crystal, theory, valence offset (film less substrate) [eV], conduction offset (film less substrate) [eV]
tetragonal ScVO4(100)/trigonal InSiTe3(0001) junction, r²SCAN+rVV10 with HSE06 band edges, -3.41, -0.140
hexagonal InN(11-20)/zinc-blende AlSb(110) junction, r²SCAN+rVV10 with HSE06 band edges, -1.10, -1.97
tetragonal LiOH(001)/monoclinic SrSiO3(11-1) junction, r²SCAN+rVV10 with HSE06 band edges, -0.0636, -0.334
"HfO2(010) (Pbca)/orthorhombic CsCuO(100) junction, coincidence cell 2", r²SCAN+rVV10 with HSE06 band edges, -3.11, 0.713
tetragonal CdZnTe2(100) [zincblende (110)]/rosiaite-type PbSb2O6(10-11) junction, r²SCAN+rVV10 with HSE06 band edges, 1.87, 0.185
hexagonal WSe2(0001)/orthorhombic BaTiO3(100) junction, r²SCAN+rVV10 with HSE06 band edges, 1.97, -0.132
orthorhombic Ba3P4(110)/TiO2(110) (P42/mnm) junction, r²SCAN+rVV10 with HSE06 band edges, 2.74, 0.434
Immm Na2PtO2(001) on C2/m Ga2O3(100), r²SCAN+rVV10 with HSE06 band edges, 2.84, 1.86
cubic NaF(100)/cubic Th3P4(100) junction, r²SCAN+rVV10 with HSE06 band edges, -5.63, 2.66
rock-salt NiO(100)/rhombohedral LiCoO2(10-14) junction, r²SCAN+rVV10 with HSE06 band edges, 0.201, 0.576
Pnma GeSe(001) on F-43m TaRuSb(110), r²SCAN+rVV10 with HSE06 band edges, 0.103, 0.188
rhombohedral CsGeI3(11-20)/tetragonal CuInS2(101) junction, r²SCAN+rVV10 with HSE06 band edges, 0.0483, -0.0719
orthorhombic Si2N2O(100)/tetragonal KInTe2(211) junction, r²SCAN+rVV10 with HSE06 band edges, -2.51, 2.53
"Pm-3m SrZrO3(100) on F-43m GaAs(100), fit 2", r²SCAN+rVV10 with HSE06 band edges, -2.14, 1.40
Pbam PbZrO3(001) on F-43m GaSb(100), r²SCAN+rVV10 with HSE06 band edges, -2.52, 0.395
trigonal MgBr2(0001)/tetragonal BaTiO3(100) junction, r²SCAN+rVV10 with HSE06 band edges, -0.721, 1.45
cubic PbS(100)/tetragonal MgSiAs2(001) junction, r²SCAN+rVV10 with HSE06 band edges, -0.0392, -1.35
P63/mmc MoTe2(0001) on P-3m1 MgCl2(0001), r²SCAN+rVV10 with HSE06 band edges, 3.89, -1.90
zircon-type TaBO4(100)/hexagonal MoTe2(0001) junction, r²SCAN+rVV10 with HSE06 band edges, -3.93, 0.150
R-3m B6O(10-11) on Fm-3m MgSe(100), r²SCAN+rVV10 with HSE06 band edges, 0.788, 1.05
rhombohedral InSe(0001)/orthorhombic Ag2O3(110) junction, r²SCAN+rVV10 with HSE06 band edges, 0.862, 0.286
hexagonal WSe2(0001)/orthorhombic BaPdS2(010) junction, r²SCAN+rVV10 with HSE06 band edges, -0.387, -0.173
cubic Cu3TaSe4(110)/tetragonal AlGaAs2(112) [zincblende (110)] junction, r²SCAN+rVV10 with HSE06 band edges, -0.321, 0.323
zinc-blende AlSb(110)/monoclinic As2Te3(201) junction, r²SCAN+rVV10 with HSE06 band edges, 0.343, 1.23